Simulation summary

## monoclinic ZrO$_{2}$(001) bearing 7.5 bridging OH per nm² (hydroxylated), reaction O-H* + TaCl5 → O-TaCl4* + HCl (first ligand exchange), periodic cell with a 1.07 nm² cross section
RPBE//r²SCAN+rVV10 results
remark: r2SCAN+rVV10 missed its lab check on barriers; a higher saddle may lie on the way; a lower path may exist; the path ends above the lowest product, and the step's own rise may be far lower; the saddle may be that of another motion
overall activation energy (maximum energy increase from any state to any later state, including desorption): 1.09 eV

## fluorine in-diffusion at Ru(0001), the most weakly bound atom of an adsorbed layer of 5.2 F atoms/nm² (3 per cell), with the others left on the surface, from its most stable site on the surface to that 2.15 to 4.3 Å deep
RPBE on rescaled rev-vdW-DF2 geometries results
remark: not checked against measurements; the saddle leads to a state with a displaced host atom; the saddle leads to a state with another adatom moved
overall classical barrier height (ZPE excluded): 7.62 eV

## inward migration of O at the NiAl(100) surface with Al termination, O coverage 1.5 atoms/nm², from the most stable surface site to the most stable subsurface site up to 2.15 Å deep
BEEF-vdW on rescaled rev-vdW-DF2 geometries results
remark: not checked against measurements; run without spin, though it may be magnetic
overall classical barrier height (ZPE excluded): 3.47 eV

## outward diffusion of N at the Si/Ti-terminated C54-TiSi2(131) surface, axes a < b < c, the most weakly bound atom of an adsorbed layer of 9.5 N atoms/nm² (7 per cell), with the others left on the surface, from its most stable site up to 2.15 Å deep to that on the surface
r²SCAN+rVV10 on rescaled rev-vdW-DF2 geometries results
remark: not checked against measurements; the layer reconstructs the surface, and other reconstructions may be lower; a lower route may have been missed
overall classical barrier height (ZPE excluded): 2.29 eV